Computed values

* low-density a-InGaZnO4 (ρ = 5.53 g/cm³), O atom (bonded to 1 In, 1 Ga and 2 Zn; 2.84 Å from the defect) at an O vacancy (charge 0; the missing O was bonded to 3 In and 1 Ga; nearest metals In at 2.2 Å, Ga at 2.2 Å, In at 2.4 Å, In at 2.8 Å and In at 3.0 Å): DFT-r2SCAN (remark: such values missed their lab check; a learned potential made the glass) ¹⁷O quadrupolar coupling constant C_Q 2.36 MHz, asymmetry parameter of the nuclear quadrupole interaction 0.48